First-principles data

[r2SCAN] tetragonal AlIrSc2 (P4/mmm, #123): field gradient Vzz (Sc) = 0.61 ×10²¹ V/m², field gradient's asymmetry (Sc) = 0.00, quadrupole coupling size (Sc) = 3.24 MHz, highest NQR line (Sc) = 0.695 MHz, field gradient Vzz (Al) = 0.54 ×10²¹ V/m², field gradient's asymmetry (Al) = 0.00
[r2SCAN] monoclinic ZnRh2Mg8 (C2/m, #12): field gradient Vzz (Rh) = 1.25 ×10²¹ V/m², field gradient's asymmetry (Rh) = 0.98, field gradient Vzz (Zn) = 3.81 ×10²¹ V/m², field gradient's asymmetry (Zn) = 0.95, quadrupole coupling size (Zn) = 11.2 MHz, highest NQR line (Zn) = 3.00 MHz
[r2SCAN] hexagonal SnHf4AsN2 (P-6m2, #187): field gradient Vzz (Sn) = -22.7 ×10²¹ V/m², field gradient's asymmetry (Sn) = 0.00, field gradient Vzz (As) = 1.55 ×10²¹ V/m², field gradient's asymmetry (As) = 0.00, quadrupole coupling size (As) = 11.6 MHz, highest NQR line (As) = 5.82 MHz
[r²SCAN+U+rVV10] hexagonal Cr2K3Cl9 (P63/m, #176): field gradient Vzz (Cr) = -0.133 ×10²¹ V/m², field gradient's asymmetry (Cr) = 0.14, quadrupole coupling size (Cr) = 0.483 MHz, highest NQR line (Cr) = 0.242 MHz